Simulation summary

amorphous indium gallium oxide with an atomic In:Ga ratio of 2:1, In atom (bonded to 6 O at 2.09 to 2.38 Å), defect-free, quenched sample 8 by r2SCAN (remark: such values missed their lab check, which had only other elements; a learned potential made the glass) → ¹¹⁵In quadrupole coupling C_Q (eQV_zz/h) -205 MHz, EFG asymmetry parameter η 0.45
amorphous indium gallium oxide with an atomic In:Ga ratio of 1:2, In atom (bonded to 6 O; 3.47 Å from the defect) at an O vacancy holding one H (charge -1; as H on metal; the missing O was bonded to 1 In and 3 Ga; nearest metals Ga at 1.4 Å, Ga at 2.0 Å, Ga at 2.3 Å, In at 3.1 Å and Ga at 3.3 Å) by LAK on r2SCAN geometries (remark: such values missed their lab check, which had only other elements; a learned potential made the glass; metals trap two of the electrons, and in HSE06 such forms are almost never as stable as charge +1) → ¹¹⁵In quadrupole coupling C_Q (eQV_zz/h) -213 MHz
non-crystalline In–Ga–Zn oxide with [In]:[Ga]:[Zn] = 3:1:1, In atom (bonded to 4 O; 3.64 Å from the defect) at an O vacancy (charge 0; the missing O was bonded to 2 In and 2 Zn; nearest metals In at 1.6 Å, In at 1.8 Å, Zn at 2.3 Å, Zn at 2.5 Å and Zn at 3.2 Å) by r2SCAN (remark: such values missed their lab check, which had only other elements; a learned potential made the glass; includes a lasting rearrangement of the glass) → ¹¹⁵In quadrupole coupling C_Q (eQV_zz/h) -260 MHz, EFG asymmetry parameter η 0.16
non-crystalline In–Ga–Zn oxide with [In]:[Ga]:[Zn] = 3:2:1, In atom (bonded to 4 O; 3.88 Å from the defect) at interstitial H (charge -1; as H on metal; nearest metals Ga at 1.5 Å, In at 2.3 Å, Ga at 3.4 Å, Ga at 3.7 Å and Zn at 3.8 Å) by r2SCAN (remark: such values missed their lab check, which had only other elements; a learned potential made the glass; usually not the lowest form at this charge; includes a lasting rearrangement of the glass) → ¹¹⁵In quadrupole coupling C_Q (eQV_zz/h) -137 MHz, EFG asymmetry parameter η 0.33
non-crystalline In–Ga–Zn oxide with [In]:[Ga]:[Zn] = 10:1:1, In atom (bonded to 5 O; 3.94 Å from the defect) at interstitial H (charge +1; as a hydroxyl; nearest metals In at 2.5 Å, In at 2.6 Å, In at 2.6 Å, In at 2.7 Å and In at 3.2 Å) by r2SCAN (remark: such values missed their lab check, which had only other elements; a learned potential made the glass) → ¹¹⁵In quadrupole coupling C_Q (eQV_zz/h) 155 MHz, EFG asymmetry parameter η 0.67
amorphous indium zinc oxide with an atomic In:Zn ratio of 2:1, In atom (bonded to 6 O at 2.10 to 2.24 Å), defect-free, quenched sample 8 by HSE06 on r2SCAN geometries (remark: such values missed their lab check, which had only other elements; a learned potential made the glass) → ¹¹⁵In quadrupole coupling C_Q (eQV_zz/h) 194 MHz
non-crystalline In–Ga–Zn oxide with [In]:[Ga]:[Zn] = 2:1:2, In atom (bonded to 5 O; 2.73 Å from the defect) at interstitial H (charge +1; as a hydroxyl; nearest metals In at 2.5 Å, In at 2.5 Å, In at 2.7 Å, Zn at 3.0 Å and In at 3.3 Å) by r2SCAN (remark: such values missed their lab check, which had only other elements; a learned potential made the glass) → ¹¹⁵In quadrupole coupling C_Q (eQV_zz/h) 195 MHz, EFG asymmetry parameter η 0.83
amorphous indium gallium oxide with an atomic In:Ga ratio of 1:1, In atom (bonded to 5 O at 2.01 to 2.51 Å), defect-free, quenched sample 6 by HSE06 on r2SCAN geometries (remark: such values missed their lab check, which had only other elements; a learned potential made the glass) → ¹¹⁵In quadrupole coupling C_Q (eQV_zz/h) -265 MHz
non-crystalline In–Ga–Zn oxide with [In]:[Ga]:[Zn] = 5:1:6, In atom (bonded to 5 O; 3.72 Å from the defect) at an O vacancy holding one H (charge -1; as H on metal; the missing O was bonded to 2 In and 1 Ga; nearest metals Ga at 1.6 Å, In at 1.7 Å, In at 2.4 Å, Zn at 3.3 Å and Zn at 3.7 Å) by r2SCAN (remark: such values missed their lab check, which had only other elements; a learned potential made the glass; it may ionize in a larger cell; metals trap two of the electrons, and in HSE06 such forms are almost never as stable as charge +1; the sign means little, as η is near 1) → ¹¹⁵In quadrupole coupling C_Q (eQV_zz/h) 403 MHz, EFG asymmetry parameter η 0.90
amorphous indium zinc oxide with an atomic In:Zn ratio of 5:1, In atom (bonded to 6 O; 2.63 Å from the defect) at interstitial H (charge -1; as a hydroxyl; nearest metals In at 2.6 Å, In at 2.6 Å, In at 2.7 Å, Zn at 2.9 Å and In at 2.9 Å) by r2SCAN (remark: such values missed their lab check, which had only other elements; a learned potential made the glass; it may ionize in a larger cell; metals trap two of the electrons, and in HSE06 such forms are almost never as stable as charge +1; includes a lasting rearrangement of the glass) → ¹¹⁵In quadrupole coupling C_Q (eQV_zz/h) 63 MHz, EFG asymmetry parameter η 0.35
a-InGaZnO<sub>4</sub> (cooling rate 3 K/ps), In atom (bonded to 6 O; 2.86 Å from the defect) at interstitial H (charge +1; as a hydroxyl; nearest metals Ga at 2.4 Å, Zn at 2.5 Å, In at 2.9 Å, Zn at 3.0 Å and Ga at 3.3 Å) by HSE06 on r2SCAN geometries (remark: such values missed their lab check, which had only other elements; a learned potential made the glass) → ¹¹⁵In quadrupole coupling C_Q (eQV_zz/h) 203 MHz
amorphous indium zinc oxide with an atomic In:Zn ratio of 1:2, In atom (bonded to 6 O; 3.74 Å from the defect) at an O vacancy holding one H (charge -1; as H on metal; the missing O was bonded to 2 In and 2 Zn; nearest metals Zn at 1.9 Å, In at 2.1 Å, In at 2.3 Å, Zn at 2.7 Å and Zn at 3.2 Å) by r2SCAN (remark: such values missed their lab check, which had only other elements; a learned potential made the glass; it may ionize in a larger cell; metals trap two of the electrons, and in HSE06 such forms are almost never as stable as charge +1) → ¹¹⁵In quadrupole coupling C_Q (eQV_zz/h) 230 MHz, EFG asymmetry parameter η 0.63